DFT results

compound  space group  system  method  remark  result
beta-Si3N4  -  arsenic-for-silicon substitution, charge -3, atom: As with 2 N at 1.94 to 1.95 Å and 1 Si at 2.39 Å, part of the defect  r2SCAN ΔSCF  such values missed their lab check  core-level As 3d binding-energy shift (relative to As on Si's site at charge +1) -6.04 eV; initial-state part of the As 3d shift (relative to As on Si's site at charge +1) -6.19 eV; final-state (screening) part of the As 3d shift (relative to As on Si's site at charge +1) 0.15 eV
gaseous SiCl3(dmp)  -  dmp: 3-dimethylaminopropyl  PBE0-D3(BJ)  -  shortest Si-Cl distance (centre to ligand) 2.043 Å; longest Si-Cl distance (centre to ligand) 2.065 Å; Si-C distance (centre to ligand) 1.860 Å; Si-N distance (centre to ligand) 3.064 Å; intrinsic atomic orbital charge on the central Si 1.14 e; Bader charge on the central Si 2.89 e
single Ir adatom at an A-type step on Ir(111) with Ti in every other edge site  -  -  PBEsol  the added element's arrangement is assumed  energy at the step's foot relative to the terrace -1.726 eV
gaseous CHCHCN  -  -  ωB97M-V//ωB97X-D3(BJ)  not checked against measurements  adiabatic electron affinity 1.95 eV
aqueous cleavage of the Si-N bond of Si(NHSiH3)2(OH)-NHSiH3 (a cluster model of silicon nitride) by NH2OH (by its O)  -  3 extra explicit H2O, [etchant] = 1 M, associative pathway  r2SCAN-D4/SMD//B3LYP-D4  this method missed its lab check  Gibbs energy of the third transition state relative to the separated reactants (Si-N breaks, 25 °C) 37.7 kJ/mol; Gibbs energy of the product complex relative to the separated reactants (25 °C) -4.7 kJ/mol
aqueous conversion of [Sb(C6H4O2)(OH)(H2O)] (seesaw, singlet, ligand bound by 2 phenolic O) to [Sb(C6H4O2)(OH)(H2O)2] (square pyramidal, singlet, ligand bound by 2 phenolic O)  -  balanced by liquid water; ligand, in any protonation state: catecholate  PBE0-D3(BJ)/SMD//B3LYP-D4 with no outer waters  not checked against measurements  standard Gibbs energy change at 25 °C 9.5 kJ/mol
4H-SiC  P63mc  complex formed by interstitial hydrogen and an oxygen-for-carbon substitution, 4H polytype, charge +1, on the C site with 4 Si at 1.88 to 1.90 Å, atom: Si with 1 H at 1.77 Å, 3 C at 1.87 to 1.88 Å and 1 O at 1.97 Å, 1.8 Å from the defect  r2SCAN ΔSCF  such values missed their lab check; the frozen core may make Si's shifts 10 to 20% too large  core-level Si 2p binding-energy shift (relative to the same site in the perfect crystal) 1.36 eV; core-level Si 2p binding-energy shift (relative to the mean over Si's sites in the perfect crystal) 1.34 eV; initial-state part of the Si 2p shift (relative to the same site in the perfect crystal) 1.39 eV; final-state (screening) part of the Si 2p shift (relative to the same site in the perfect crystal) -0.03 eV
surface reaction CH2CHC(a) → CHCHC(a) + H(a) on the Si termination of TiSi(210) (unit cell axes b < c < a)  -  -  harmonic transition-state theory on optB88-vdW//rev-vdW-DF2  the same calculation in rev-vdW-DF2 missed its lab check on barriers  log10 of the forward rate constant in s⁻¹ (200 °C) 3.8; log10 of the forward rate constant in s⁻¹ (300 °C) 5.3; log10 of the forward rate constant in s⁻¹ (400 °C) 6.4; log10 of the backward rate constant in s⁻¹ (300 °C, per site at unit coverages) 6.2
gas-phase dissociative electron attachment e⁻ + SiH3(Me-amd) → SiH2(Me-amd)⁻ + H  -  Me-amd: N,N'-dimethylacetamidinato  CCSD(T)//ωB97X-D3(BJ)  not checked against measurements  thermochemical threshold energy at 0 K 2.33 eV
free-standing pristine h-BN monolayer with one Ag adatom  -  relaxed adsorbed position, 72 atoms per periodic cell of the sheet  r2SCAN+rVV10  -  highest filled level relative to the vacuum (on the atom's side) -4.52 eV; lowest empty level relative to the vacuum (on the atom's side) -3.22 eV
bond-breaking step that turns adsorbed HCN into adsorbed CN plus hydrogen adatom on Al/Rh-terminated RhAl(110)  -  -  rev-vdW-DF2  not checked against measurements  reaction energy (each species adsorbed separately) -0.16 eV
isolated Cr adatom on clean Ta-terminated θ-TaN(0001)  -  -  transition-state theory on r2SCAN+rVV10 with rev-vdW-DF2's prefactor  this method missed its lab check on barriers; the program warned about an electronic state; the slab's magnetism may be an artefact  rate per path of hopping in the easiest direction (25 °C) 4.7e+10 s⁻¹; rate per path of hopping in the easiest direction (100 °C) 1e+11 s⁻¹
zinc-blende GeSi  F-43m  interstitial Ru, with the pure elements as reservoirs  HSE06  a lower state may be missing; a hybrid suits this metal reservoir poorly; not checked against measurements  formation energy with Fermi level in mid gap 1.69 eV; most stable charge with Fermi level in mid gap 0.00 e; formation energy with Fermi level at valence band top (charge +1) 1.67 eV; formation energy with Fermi level at valence band top (charge 0) 1.69 eV
a-InGaZnO (In:Ga:Zn = 1:3:6)  -  O atom (bonded to 1 Ga and 2 Zn; 1.71 Å from the defect) at interstitial H (charge +1; as a hydroxyl; nearest metals Zn at 2.4 Å, Ga at 2.4 Å, Ga at 2.5 Å, Ga at 2.5 Å and Zn at 2.6 Å)  HSE06 on r2SCAN geometries  such values missed their lab check; a learned potential made the glass; includes a lasting rearrangement of the glass  quadrupole coupling C_Q of ¹⁷O 5.15 MHz
HF adsorbed on the α-quartz SiO2(0001) surface bearing 9.7 F atoms per nm²  -  molecular adsorption, coverage 0.70 nm⁻²  ωB97M-V//r2SCAN+rVV10  not checked against measurements  adsorption energy (negative if bound) -0.27 eV
reduced-density amorphous InGaZnO4 (ρ = 4.75 g cm⁻³)  -  In atom (neighbours O at 2.04, 2.06, 2.10 and 2.10 Å; nearest metal Zn at 3.03 Å; 4.46 Å from the defect) at an O vacancy (charge +1; the missing O was bonded to 2 In and 1 Ga; nearest metals In at 1.6 Å, Ga at 1.9 Å, Zn at 2.5 Å, In at 2.8 Å and Ga at 3.0 Å)  r2SCAN  not checked against measurements; a learned potential made the glass; this method's Ga and In couplings were 30 to 70% too small in two measured radicals; the isotropic part lacks core polarization; this form is never the stable one in HSE06  isotropic ¹¹⁵In hyperfine coupling 94.0 MHz; principal ¹¹⁵In hyperfine value (smallest in size) 89.0 MHz; principal ¹¹⁵In hyperfine value (middle in size) 90.0 MHz; principal ¹¹⁵In hyperfine value (largest in size) 102 MHz
gas-phase reaction Ga(NHMe)3 → GaH(NHMe)2 + HN=CH2  -  -  r2SCAN-D4//PBE0-D3(BJ)  not checked against measurements  activation enthalpy at 298 K (one step) 178.8 kJ/mol
aqueous conversion of [Ta(O2)2(OH)2(H2O)]⁻ (distorted pentagonal bipyramidal, singlet, ligand bound by 4 O) to [Ta(O2)2(OH)2]⁻ (trigonal prismatic, singlet, ligand bound by 4 O)  -  balanced by liquid water; ligand, in any protonation state: peroxide  r2SCAN-D4/SMD//B3LYP-D4 with no outer waters  not checked against measurements  standard Gibbs energy change at 25 °C 8.3 kJ/mol
gaseous MoCl5(NHtBu)  -  name: (tert-butylamido)pentachloromolybdenum  ωB97M-V//ωB97X-D3(BJ)  not checked against measurements; the neutral has a lower form  vertical ionization energy 9.96 eV
Zr5AgIn3 intermetallic  P63/mcm  cell and coordinates from the r²SCAN meta-GGA  r2SCAN + spin-orbit coupling  -  ballistic conductance per area (across the (0001) plane) 0.597 ×10¹⁵ S/m²; ballistic conductance per area (across the (10-10) plane) 0.280 ×10¹⁵ S/m²; ballistic conductance per area (across the (11-20) plane) 0.279 ×10¹⁵ S/m²; ballistic conductance per area (across the (10-11) plane) 0.508 ×10¹⁵ S/m²
the reactant complex of the gas-phase reaction HfCpCl3 + SiH3NHSiH3 → Hf(N(SiH3)2)Cl3 + CpH  -  singlet; second reactant: a molecular model of an imide bridge; surface modeled: silicon nitride  r2SCAN-D4//ωB97X-D3(BJ)  not checked against measurements  enthalpy at 298 K relative to the separated reactants -22.6 kJ/mol
gas-phase reaction In(OiPr)3 + H2S → In(OiPr)2(SH) + iPrOH  -  -  transition-state theory on r2SCAN-D4//PBE0-D3(BJ)  not checked against measurements; the saddle lies below the separated products; the reactants first form a complex; the barrier from the reactants' complex may be much higher  log10 of the rate per molecule in s⁻¹ under 100 Pa of the co-reactant (300 °C) 6.8; log10 of the rate per molecule in s⁻¹ under 100 Pa of the co-reactant (400 °C) 6.1
indium nitride (InN)  P63mc  silicon on a nitrogen site at an I1-type (0001) stacking fault, in the q = -1 charge state  r2SCAN  not checked against measurements  segregation energy (on the site nearest the fault plane, negative if bound, from the side of the polar fault on which the guest's energy is lower) -0.086 eV
Au3Cd  Pm-3m  r2SCAN structure  LAK  -  product ρλ of resistivity and mean free path (constant mean free path) 8.65 ×10⁻¹⁶ Ω m²
SiClOH* → SiOH* + Cl* on the Si-terminated tetragonal MoSi2(112) surface  -  -  harmonic transition-state theory on r2SCAN+rVV10//rev-vdW-DF2  the same calculation in rev-vdW-DF2 missed its lab check on barriers  log10 of the forward rate constant in s⁻¹ (200 °C) 8.8; log10 of the forward rate constant in s⁻¹ (300 °C) 9.5; log10 of the forward rate constant in s⁻¹ (400 °C) 10.1
amorphous In-Ga-Zn oxide (In:Ga:Zn = 5:1:3)  -  O atom (bonded to 2 In, 1 Ga and 1 Zn; 3.77 Å from the defect) at an O vacancy (charge +2; the missing O was bonded to 3 In and 1 Zn; nearest metals In at 2.3 Å, In at 2.7 Å, Zn at 2.7 Å, In at 2.8 Å and In at 3.4 Å)  r2SCAN  such values missed their lab check; a learned potential made the glass; includes a lasting rearrangement of the glass  quadrupole coupling C_Q of ¹⁷O 1.50 MHz; field-gradient asymmetry η 0.61
AlMe3 adsorbed on GaN(0001), with three Cl for every four top Ga atoms  -  coverage 0.95 per nm², intact  RPBE-D3//r2SCAN+rVV10  not checked against measurements; the slab has an unscreened polarization field; at best metastable, as a reacted form is lower in r2SCAN+rVV10; a bond of the surface opens  adsorption energy (against half a free Al2Me6 molecule) -0.31 eV
hydrogen-covered silicon (001)-2×1 surface with its in-plane lattice parameter changed by −3.0%  -  neutral P atom on Si's site, lateral cell area of 2.22 nm²  rev-vdW-DF2//r2SCAN+rVV10  r2SCAN+rVV10 missed its lab check  segregation energy from the ninth atomic layer to the top atomic layer (negative if favourable) 0.30 eV; segregation energy from the ninth atomic layer to the second atomic layer (negative if favourable) -0.01 eV; segregation energy from the ninth atomic layer to the third atomic layer (between the dimer rows) (negative if favourable) 0.25 eV; segregation energy from the ninth atomic layer to the third atomic layer (under a dimer row) (negative if favourable) -0.10 eV; segregation energy from the ninth atomic layer to the fourth atomic layer (between the dimer rows) (negative if favourable) 0.15 eV; segregation energy from the ninth atomic layer to the fourth atomic layer (under a dimer row) (negative if favourable) -0.07 eV
surface reaction CH3C(CH2)N_ads → CH3C(CH)N_ads + H_ads on single-crystal Mo(321)  -  -  RPBE//rev-vdW-DF2  -  activation barrier from the adsorbed reactant 0.46 eV
pre-reactive complex of MoO2Br2 and H2O in their gas-phase addition to form MoO(OH)2Br2  -  in the singlet electronic state  PW6B95-D3(BJ)//ωB97X-D3(BJ)  not checked against measurements  enthalpy at 298 K relative to the separated reactants -29.5 kJ/mol
N dangling bond (backed by three Ga) with S in place of the N near the interface of Al2SiO5 on GaN(0001)  -  1.2 Å inside GaN from interface 2, Al2SiO5/GaN on the (000-1) N face  HSE06  one site in one model; this method missed its lab check  transition level above valence band of GaN (+1/0) 1.00 eV
gas-phase dissociative electron attachment e⁻ + HfMe(OMe) → HfMe⁻ + OCH3  -  -  r2SCAN-D4//ωB97X-D3(BJ)  not checked against measurements  thermochemical threshold energy at 0 K 4.57 eV